First-principles data

Formula & Space group & System & Theory & Result \\
\hline
In6PAs4Sb & R3 & uniaxial [1-100] strain of +0.5% & DFT-PBE & E(ε) − E(0) 0.100 meV per atom; longitudinal stress in uniaxial tension (+) or compression (−) 0.291 GPa \\
HgMgSe2 & R3m & (10-10)-plane biaxial strain: +2%, cell clamped out of plane & DFT (LDA) & E(ε) − E(0) 7.324 meV per atom; ⟨σ∥⟩ (tension positive) 2.152 GPa \\